Computed values

a-SiO2 with an OH site density of 4.1 sites/nm², reaction O-[C3H9Si]* + MoOF4 → O-MoOF3* + [C3H9Si]F at a full inhibitor layer of (dimethylamino)trimethylsilane (bound by SiMe3(NMe2) + H* → SiC3H9* + C2H7N; 2.8 per nm²), 1.45 nm² cell, gas at 10 Pa / transition-state theory on optB88-vdW//r2SCAN+rVV10 (remark: not checked against measurements; an unconfirmed saddle; one patch of a glass that a learned potential made; the slab has a lower form; with estimated vibrations) / activation energy for reaction out of the adsorbed state from the Arrhenius equation at 400 °C 1.15 eV / log10 of the rate constant from the adsorbed state in s⁻¹ at 400 °C 2.7 / log10 of the back-reaction rate constant in s⁻¹ at 400 °C 2.0 / log10 of the fraction of impinging molecules that react at 400 °C -10.0
vacuum-separated HfO2 (001) slab containing 6 cation layers and constructed from the monoclinic structure (space group P21/c), 2×1 cell, bare / r2SCAN+rVV10 (remark: this method missed its lab check) / deviation of the cation interplanar spacing d_1,2 from its bulk value (planes indexed from the surface, averaged over the two film surfaces) 1.6 % / deviation of the cation interplanar spacing d_2,3 from its bulk value (planes indexed from the surface, averaged over the two film surfaces) 1.3 % / deviation of the cation interplanar spacing d_3,4 from its bulk value (planes indexed from the surface, averaged over the two film surfaces) 1.1 %
clean Ru(0001), Mo atom (in ClMoO2; bonded to 2 O and Cl, and to Ru of the surface) of the adsorbed product of the step MoO2Cl2 → MoO2Cl* + Cl*, coverage 0.99 per nm² / r2SCAN ΔSCF on r2SCAN+rVV10 geometries (remark: not checked against measurements; the product may have lower forms; less sure for a transition metal in a compound) / chemical shift of the molybdenum 3d5/2 binding energy relative to Mo with 2 O and 2 Cl neighbours in MoO2Cl2 vapour, with the surface's pre-adsorption work function added -5.16 eV / ΔE_initial(Mo 3d5/2) relative to Mo bonded to 2 O and 2 Cl in MoO2Cl2(g), after adding the work function Φ of the adsorbate-free surface -1.35 eV / final-state (screening) part of the Mo 3d5/2 shift (relative to Mo bonded to 2 O and 2 Cl in gaseous MoO2Cl2, after adding the adsorbate-free surface's work function) -3.81 eV
one Ta atom on free-standing single-layer h-BN with a one-ring hole of six atoms, mono-H-terminated at its 6 rim atoms, where it lands / r2SCAN+rVV10 / atoms-in-molecules (AIM) charge on Ta 0.65 e / Hirshfeld magnetic moment of Ta 2.58 μB / net spin moment 3 μB / d_min(Ta–H) 1.88 angstrom / d_min(Ta–B) 2.19 angstrom / d_min(Ta–N) 2.29 angstrom
clean TiN(100), reaction [CH3O]* + Ru(dmbd)(CO)3 → [CH3O]Ru(dmbd)(CO)2* + CO (Ru(dmbd)(CO)3 = tricarbonyl(2,3-dimethylbutadiene)ruthenium) at a full inhibitor layer of trimethoxy(propyl)silane (bound by Si(nPr)(OMe)3 → SiC5H13O2* + CH3O*; 1.7 per nm²), 1.78 nm² cell, gas at 10 Pa / transition-state theory on rev-vdW-DF2//r2SCAN+rVV10 (remark: not checked against measurements; its electronic state is in doubt; with estimated vibrations) / activation energy for reaction out of the adsorbed state from the Arrhenius equation at 250 °C 2.55 eV / log10 of the rate constant from the adsorbed state in s⁻¹ at 250 °C -12.8
gas-phase reaction CoCl2 + SiH4 → CoHCl + SiH3Cl / transition-state theory on ωB97M(2)//PBE0-D3(BJ) (remark: not checked against measurements; the saddle lies below the separated products; oxidative addition wasn't searched) / log10 of the pseudo-first-order rate coefficient (s⁻¹) at 200 °C under 100 Pa of the co-reactant -4.5 / log10 of the pseudo-first-order rate coefficient (s⁻¹) at 300 °C under 100 Pa of the co-reactant -3.0 / log10 of the pseudo-first-order rate coefficient (s⁻¹) at 400 °C under 100 Pa of the co-reactant -2.0
MgO (Fm-3m), substitutional S impurity at the O site, neutral / r2SCAN / S–Mg distance to the 6 nearest Mg neighbors 2.27 angstrom / S–Mg bond-stretching force constant (6 nearest Mg neighbours) 8.2 eV/Å²
Ta(NH)Cl3 adsorbed on N-terminated ε-TaN(10-11) / rev-vdW-DF2 (remark: some starts fell apart, so it may be short-lived) / N–H bond distance in the adsorbate 1.03 angstrom
clean Mo(110), ordered monolayer of the alkyne C10H18 (R-C≡CH → RCC* + ½ H2, R = octyl) / BEEF-vdW on rev-vdW-DF2 geometries (remark: this kind of calculation missed its lab check) / packing density with the lowest energy per molecule among 3.58, 4.09 and 4.77 3.58 molecules/nm²
rutile (TiO2), Cl interstitial, in the growth that favours it most, with chemical potentials relative to the elements of -1.2 eV for Cl / r2SCAN with HSE06 band edges (remark: a lower state may be missing; not checked against measurements) / defect formation energy of the 0 charge state for EF at the valence band edge 6.77 eV
InGaZnO4 (P2/m), vacancy on the Zn sublattice, with its cations ordered, net spin 1 μB at charge -1 and 0 μB at charge -2 / r2SCAN (remark: one charge is never the lowest (negative U)) / mass-weighted displacement ΔQ between charge states -1 and -2 1.01 amu^½ Å / largest atomic displacement between the -1 and -2 charge states 0.06 angstrom
gas-phase reaction Mo(CO)5(thf) → Mo(CO)4(thf) + CO, thf: tetrahydrofuran / r2SCAN-D4//PBE0-D3(BJ) (remark: this method missed its lab check) / bond-breaking enthalpy at 298 K 153.5 kJ/mol
the gas-phase oxidative addition Pt(acac)2 + HCl → PtH(acac)2Cl, acac: acetylacetonate / ωB97M-V//ωB97X-D3(BJ) (remark: this method missed its lab check on transition metals' reaction enthalpies; a species has a lower, rearranged form) / enthalpy change of the reaction at 298 K 23.2 kJ/mol / Gibbs free energy change for the reaction at 100 °C and 1 bar 73.6 kJ/mol / Gibbs free energy change for the reaction at 200 °C and 1 bar 87.6 kJ/mol / Gibbs free energy change for the reaction at 300 °C and 1 bar 101.6 kJ/mol / Gibbs free energy change for the reaction at 400 °C and 1 bar 115.6 kJ/mol
Ni(acac)2 adsorbed on bare NiSi(010), in the setting Pnma, whose b is the shortest axis, coverage 0.44 per nm², intact / vdW-DF2 (remark: not checked against measurements; the thin slab distorts; the surface is metastable, as it has a lower form) / adsorption energy (negative if bound) -1.52 eV
clean RuAl(110), C atom (in C2CoNO3; bonded to O and Co) of reacted Co(CO)3(NO) (split into C2CoNO3 (on Al and Ru) and CO (on Ru)), coverage 1.00 per nm² / r2SCAN on r2SCAN+rVV10 geometries (remark: other products may be lower) / initial-state Bader charge of C (no core hole) 1.01 e / Bader charge of C with the core hole (hole charge included) 0.38 e / Bader electrons gained by the adsorbate upon core-hole creation (overestimates the charge transfer) 0.99
reaction Pt(MeCp)(CH3)3* → Pt(CH3)3* + (MeCp)* on Pt(111) / optB88-vdW//rev-vdW-DF2 (remark: the same calculation in rev-vdW-DF2 missed its lab check) / activation energy from the adsorbed reactant 0.44 eV / transition-state energy relative to the gas-phase reactant -1.05 eV